DFT results

r2SCAN+U gives ordered Mg1.5Cd0.5VF6 in Cmm2 an average volume per atom of 12.1 Å3/atom.
DFT-r2SCAN predicts that YPt12Zn3 in Im-3m has a magnetic moment per atom of 0.00 μB per atom.
r2SCAN+rVV10 gives Sn2KSb2 in C2/m a mass density of 5.18 g/cm^3, a cohesion energy of 2.95 eV/atom and a Fermi-level density of states of 0.351 per eV per atom.
DFT-r2SCAN gives the (001) Ta4TiAlInLa4O20 surface in P-1 an ionization potential of 6.72 eV.